Computed values

HSE06 run on wurtzite aluminum nitride in P6_3mc, Hf at the Al position complexed with Hf at the Al position, charge +1, spin 1/2, about Cs symmetry, nucleus: N with 3 Al at 1.88 to 1.89 Å and 1 Hf at 2.08 Å, 2.08 Å from the atom with the most spin, mean of 2 alike finished: ¹⁴N HFC principal value A_ii (lowest in magnitude) = 6.17 MHz, intermediate-magnitude principal value of the ¹⁴N hyperfine tensor = 6.26 MHz, largest-magnitude principal component of the nitrogen-14 hyperfine interaction = 10.6 MHz, part of the ¹⁴N hyperfine constant a_iso due to core-electron spin polarization = -1.10 MHz
ωB97M-V//ωB97X-D3(BJ) run on gaseous Ta(CH2)(CH3)2Cl2 finished: ground-state multiplicity = 2
DD-PBE0 on HSE06 geometries run on alpha-aluminum oxide, interstitial Ni, charge +1, spin 1/2, about Ci symmetry, nucleus: Ni with 6 O at 2.01 to 2.13 Å and 2 Al at 2.18 Å, part of the defect and with the most spin (remark: transition-metal guests' couplings missed their lab check; the orbital term is left out, and may be large) finished: ⁶¹Ni anisotropic hyperfine interaction constant b (A_∥ = a + 2b) = 92.9 MHz
PBE0-D3(BJ)/SMD//B3LYP-D4 with no outer waters and a literature proton hydration energy run on aqueous half-reaction [Ce(H3SiO4)(H2O)7]³⁺ + e⁻ → [Ce(H3SiO4)(H2O)7]²⁺, ligand, in any protonation state: silicate (remark: the same calculation in ωB97M-V/SMD missed its lab check; the method's mean absolute error on like measurements is 0.38 V) finished: standard redox potential (vs. SHE) = 1.99 V
harmonic transition-state theory on RPBE//rev-vdW-DF2 run on the reaction CCHC* → CHC* + C* on Rh(211) precovered with 19.7 O per nm², 1.07 nm² cell (remark: the surface itself rearranges; the layer rearranges into a higher form than its reference, and a lower one may exist; an adsorbed state may be short-lived; may include a further rebuilding of the surface) finished: log10 k_b (s⁻¹ per site, unit coverages) at 300 °C = -2.0
r2SCAN run on amorphous oxide of Ga and Zn in the atomic ratio 5:1, H on metal at interstitial H (charge -1) (remark: such values missed their lab check, which had only other elements; a learned potential made the glass; some sites include a lasting rearrangement of the glass; most sites probably have a lower form) finished: ²H quadrupole coupling e²qQ/h (C_Q), average magnitude over 32 sites = 0.074 MHz, min abs(C_Q) for ²H over 32 sites = 0.038 MHz, magnitude of the ²H NQCC C_Q, highest of 32 sites = 0.124 MHz, variability (1 SD) in the magnitude of the ²H QCC (C_Q) across 32 sites = 0.018 MHz, magnitude of the ²H quadrupole coupling constant C_Q (e²qQ/h), mean of 9 sites bonded to 1 Ga = 0.076 MHz, magnitude of the ²H quadrupole coupling constant C_Q (e²qQ/h), mean of 9 sites bonded to 2 Ga = 0.080 MHz
r2SCAN+rVV10//rev-vdW-DF2 run on CH3(ads) on C2H5-precovered Ru(10-15) with a C2H5 areal density of 5.9 × 10^14 cm⁻², 1.35 nm² of surface per periodic cell (remark: the same calculation in rev-vdW-DF2 missed its lab check on clean surfaces; the layer rearranges into a higher form than its reference, and a lower one may exist; the layer has a lower arrangement that the search missed; the search may have missed a lower arrangement of the layer) finished: surface binding energy of the adsorbate, E_b (negative if bound) = -1.71 eV, ΔE_ads relative to the clean surface (positive = weaker adsorption) = 0.89 eV
LAK on r2SCAN geometries run on amorphous oxide of In and Ga in the atomic ratio 1:5, Ga atom (bonded to 4 O; 3.91 Å from the defect) (the lower in coupling of 2 such) at an O vacancy (charge +2; the missing O was bonded to 3 Ga; nearest metals Ga at 1.9 Å, Ga at 1.9 Å, Ga at 2.0 Å, Ga at 3.5 Å and Ga at 3.6 Å) (remark: such values missed their lab check; a learned potential made the glass) finished: C_Q(⁷¹Ga) = -15.8 MHz
HSE06 run on o-hafnia in Pca2_1, W at the Hf position, charge -2, spin 1, about C1 symmetry, nucleus: Hf with 7 O at 2.05 to 2.24 Å, 3.39 Å from the atom with the most spin (remark: hardly checked against measurements for such a metal; this charge is never the stable one; the electron may be partly the host's own; the isotropic part lacks core polarization) finished: ¹⁷⁷Hf HFC principal value A_ii (lowest in magnitude) = 12.9 MHz, intermediate-magnitude principal value of the ¹⁷⁷Hf hyperfine tensor = 13.6 MHz, principal component of A(¹⁷⁷Hf) with the largest absolute value = 14.3 MHz
G0W0@ωB97X-D3(BJ)//ωB97X-D3(BJ) run on gaseous NMe2Pr, name: N,N-dimethylpropylamine finished: E_B of occupied level 7 (numbered from the HOMO, degenerate levels grouped) = 14.5 eV, E_B of occupied level 8 (numbered from the HOMO, degenerate levels grouped) = 14.9 eV, E_B of occupied level 9 (numbered from the HOMO, degenerate levels grouped) = 15.6 eV, E_B of occupied level 10 (numbered from the HOMO, degenerate levels grouped) = 16.3 eV, E_B of occupied level 11 (numbered from the HOMO, degenerate levels grouped) = 18.8 eV
r2SCAN+rVV10 run on F/graphene (one F atom, pristine free-standing sheet), where the atom lands (remark: the spin state depends on the k-mesh) finished: total spin moment M_s = 0.99 Bohr magnetons
PBEsol run on NiSi2 (fluorite, C1), Σ11 (113)[1-10] symmetric tilt GB, Ta on Si site, one segregated atom for every 0.72 nm² of boundary (remark: not checked against measurements; the cut leaves faces that lie above the crystal's plain ones) finished: free-surface minus interface segregation energy per solute atom (Rice-Wang, negative = embrittling), with the most stable site on either fracture surface = 1.40 eV
DD-PBE0 on HSE06 geometries run on baddeleyite (zirconium dioxide), Sc at the Zr position complexed with F at the O position, charge +1, spin 1/2, on the O site with 3 Zr at a mean 2.09 Å, about C1 symmetry, nucleus: Zr with 7 O at 2.04 to 2.26 Å, 2.26 Å from the atom with the most spin finished: ⁹¹Zr quadrupole coupling constant C_Q = -36.1 MHz, atomic spin population (Voronoi partitioning) = -0.013 electrons
r2SCAN ΔSCF on r2SCAN+rVV10 geometries run on unfunctionalized (10-10) face of ZnO in the wurtzite structure, surface O atom (bonded to Mo of the adsorbate; 4.5 Å above the adsorbate-free surface's top heavy atom) beside reacted MoF6 (split into F5MoO (with O from the slab, on Zn) and F (on Zn)), adsorbed at an areal density of 0.75/nm² (remark: its lab check passed, but had no case like this; other products may be lower) finished: initial-state O 1s chemical shift referenced to the substrate signal = 1.34 eV
rev-vdW-DF2 run on H2 on Al-terminated Al3Ta(110) with 10.0 C atoms per nm² preadsorbed, 1.4 nm² of surface per periodic cell (remark: the surface itself rearranges; the layer rearranges into a lower form than its reference; may include a further rebuilding of the surface) finished: intra-adsorbate H–H bond length = 0.75 angstrom
r2SCAN with semicore states run on non-crystalline In–Ga–Zn oxide with [In]:[Ga]:[Zn] = 1:3:2, O atom (bonded to 1 In, 1 Ga and 2 Zn at 1.85 to 2.41 Å), defect-free, melt-quenched sample 8 (remark: such values missed their lab check; a learned potential made the glass) finished: oxygen-17 quadrupolar coupling C_Q = -2.17 MHz
PBEsol + harmonic transition-state theory on rescaled r2SCAN geometries and vibrations run on excess argon atom in a-Ti37Al27C36, averaged over cells, tunneling neglected (remark: not checked against measurements; a site's energy may be too low, if the glass itself settled; a saddle's energy may be too low, if the glass itself settled; a most stable site has a host atom moved to another place, and a lower one may have been missed; an unconverged hop may be higher; mostly host atoms move at a saddle, so the prefactor is poor; leaves out a cell with no converged saddle; for H in metallic glasses such barriers are mostly above the measured ones; a learned potential made the glass; may be off by several orders of magnitude) finished: log10 of the diffusion coefficient in m²/s at 25 °C = -56.3, log10 of the diffusion coefficient in m²/s at 100 °C = -46.5, log10 of the diffusion coefficient in m²/s at 400 °C = -29.0
r2SCAN+rVV10 run on OH-terminated α-cristobalite SiO2(101) with 4.9 single Si-OH groups per nm², band of the O-H stretch of OH bonded to Hf and Si (one mode per cell) at the reacting site after the step O-H* + Hf(OiPr)4 → O-Hf(OiPr)3* + iPrOH, cell covering 1.6 square nanometres (remark: the product may have lower forms) finished: mean bond distance of the stretching bonds = 0.968 angstrom, longitudinal Cartesian force constant between the bonded atoms = 46.6 eV/Å²
r2SCAN ΔSCF run on orthorhombic-phase Hf0.5Zr0.5O2 with TiN(111) top and bottom electrodes and 5.6 O atoms added per nm², O atom (bonded to 2 Hf at 2.03 to 2.16 Å and 1 Zr at 2.05 Å; 2.9 Å from the defect's centre; 4.2 Å into the orthorhombic Hf0.5Zr0.5O2 from the electrode's outer plane that the polarization points away from) at Al on Zr's site (3.1 Å into the orthorhombic Hf0.5Zr0.5O2 from the electrode's outer plane that the polarization points away from) in a stack (remark: atoms' shifts narrowly missed their lab check; one small model of the interface; the oxide has a head-to-head domain wall; the oxide's binding energies are probably too high) finished: O 1s XPS peak position in binding energy (E_F = 0, calibrated to one measured peak) = 531.21 eV
ωB97M-V//r2SCAN+rVV10 run on Pt(MeCp)Me3 adsorbed on Ge(100)-(2×1), with one OH and one H on each dimer, and every OH on the same side of the row, non-dissociative adsorption, θ = 0.78 nm⁻² (remark: not checked against measurements) finished: adsorption energy, negative when adsorption is favourable = -0.72 eV
r2SCAN+rVV10 run on antipolar Pbca Hf0.5Zr0.5O2 (100) slab in vacuum (6 cation layers), indices defined for lattice constants 10.0, 5.2, 5.1 Å, hafnium and zirconium occupying alternate planes, double-sided adsorption with 3 H2O per side in a 27 Å² cell (remark: the same calculation in HSE06 missed its lab check; some molecules are loosely bound and turn easily; sensitive to the arrangement of H; the k-mesh can miss a band edge) finished: ionization energy (IE) from the bulk VBM to the mean vacuum level of the two faces = 6.51 eV
RPBE//rev-vdW-DF2 run on AlH2Cl adsorbed on Al-terminated Ni2Al3(10-11) (remark: the same calculation in rev-vdW-DF2 missed its lab check) finished: surface binding energy of the adsorbate, E_b (negative if bound) = -1.81 eV, formation energy (reference species: Al(s), HCl(g), H2(g)) = -2.01 eV
rev-vdW-DF2 run on bare rutile SnO2(110), ordered monolayer of the thiol C10H5F17S (R-SH → RS* + H*, R = 1H,1H,2H,2H-perfluorodecyl, H* on a surface anion), 1.86 molecules/nm², 2 per cell (remark: not checked against measurements; sensitive to the slab's thickness) finished: ΔE_rxn per molecule (vs uncoated surface + gas, negative if favourable) = -2.64 eV, SAM formation energy per area vs the unfunctionalized surface and gas-phase precursor (favorable when negative) = -4.9 eV/nm²
r2SCAN run on zinc-blende AlAs in F-43m, Al on As's site, net spin 2 μB at charge 0 and 1 μB at charge -1 (remark: such energies were too low in their lab check) finished: vertical optical emission energy, conduction band to defect, charge 0 before capture = 0.59 eV, vertical electron photoionization energy of the defect in charge state -1 = 1.10 eV, vertical emission energy for radiative hole capture at charge state -1 = 0.71 eV, vertical photoionization energy for hole emission from charge state 0 = 1.22 eV
r2SCAN+rVV10//rev-vdW-DF2 run on Mo(CO)6* → Mo(CO)5* + CO* on tetragonal MoSi2(112) (Si-terminated) with 6.1 Cl/nm² preadsorbed, 1.65 nm² of surface per periodic cell (remark: the same calculation in rev-vdW-DF2 missed its lab check on clean surfaces' barriers; the surface itself rearranges; the search may have missed a lower arrangement of the layer; may include a further rebuilding of the surface; it binds differently on the clean surface) finished: coverage-induced shift of the transition-state energy from its clean-surface value, both relative to the gas phase = 0.86 eV
rev-vdW-DF2 run on Mo(110) with a (2×1) half-layer of O in threefold hollows, band of the Mo-N stretch of NH2 bonded to Mo and N (mixed with the skeletal bend at NH bonded to two Mo and N; one mode per cell) at the reacting site after the step N2H4 → NHNH2* + H* (N2H4 dissociates at a bond to H), cell covering 1.1 square nanometres (remark: the product may have lower forms) finished: mean bond distance of the stretching bonds = 2.282 angstrom
HISS run on Hf on Zn's site near the interface of amorphous HfO2 on amorphous InGaZn4O7, 0.2 Å into the amorphous HfO2 from interface 1, at a site bonded to 4 O (remark: one site in one model; shallow levels aren't counted) finished: charge state stable throughout the band gap of amorphous InGaZn4O7 = 2 e
RPBE run on single cobalt adatom at an A-type step, with its square microfacet, on Pt(111) (remark: the same calculation in r2SCAN+rVV10 missed its lab check on metal adatoms) finished: step-foot adsorption energy, E_ads = E(slab+atom) − E(slab) − E(atom) = -4.160 eV
r2SCAN with semicore states run on amorphous oxide of Ga and Zn in the atomic ratio 1:5, O atom (bonded to 2 Ga and 1 Zn at 1.86 to 2.06 Å), defect-free, melt-quenched sample 7 (remark: such values missed their lab check; a learned potential made the glass) finished: oxygen-17 quadrupolar coupling C_Q = 4.70 MHz
rev-vdW-DF2 run on reaction Ti(CH3)2Cp2* → Ti(CH2)(CH3)Cp2* + H* on Si-terminated C54-TiSi2(111) precovered with 2.8 (Cp) per nm², 1.82 nm² of surface per periodic cell (remark: the layer rearranges into a higher form than its reference, and a lower one may exist) finished: stretched C-H bond length in the TS geometry (bond breaking) = 1.49 angstrom, absolute value of the transition-state imaginary frequency, frozen slab = 1075 cm-1, q_ads(TS), net Bader charge = -0.67 e, ZPVE correction to the forward barrier height = -0.10 eV
HSE06 on r2SCAN geometries run on heavily hafnium-doped GaN (P63mc, 2.78% of the gallium replaced, 1.2×10²¹ dopant atoms/cm³), periodically repeated neutral dopants, lattice constants fixed at the undoped r2SCAN values, no SOC (remark: this method missed its lab check) finished: ε_F − ε_v = 4.481 eV, increase in the optical gap ΔE_g,opt = 1.481 eV, m*_e,opt = 0.442 m_0, unscreened free-carrier plasma energy = 1.95 eV
HSE06 on r2SCAN geometries run on amorphous oxide of Ga and Zn in the atomic ratio 2:1, O atom (bonded to 1 Ga and 2 Zn; 3.44 Å from the defect) at an O vacancy (charge 0; the missing O was bonded to 2 Ga and 1 Zn; nearest metals Ga at 1.6 Å, Zn at 1.8 Å, Ga at 2.3 Å, Ga at 2.5 Å and Zn at 3.4 Å) (remark: such values missed their lab check; a learned potential made the glass) finished: oxygen-17 quadrupolar coupling C_Q = 4.66 MHz